Simulation summary

r2SCAN run on 2H-WSe2 [P63/mmc], vacancy of W next to a vacancy of W, 2H polytype, at the measured lattice, charge 0 (remark: such values missed their lab check, which had only other elements) finished: selenium 3d initial-state core-level shift (CLS) in binding energy with respect to the pristine crystal, for the one atom with the lower value among 2 inequivalent types 3.5 Å from the center of the defect = -0.78 eV, initial-state Se 3d core-level binding energy shift relative to the pristine crystal for an atom 3.5 Å from the defect center (higher value of 2 inequivalent site types at that distance) = -0.41 eV, selenium 3d initial-state core-level shift (CLS) in binding energy with respect to the pristine crystal, for the one atom with the lower value among 2 inequivalent types 3.8 Å from the center of the defect = -0.44 eV, initial-state Se 3d core-level binding energy shift relative to the pristine crystal for an atom 3.8 Å from the defect center (higher value of 2 inequivalent site types at that distance) = 0.12 eV, Se 3d binding energy shift relative to defect-free bulk in the initial-state approximation (single atom 3.9 Å from the defect centre) = -0.66 eV, W 4f binding energy shift relative to defect-free bulk in the initial-state approximation (single atom 4.0 Å from the defect centre) = 0.19 eV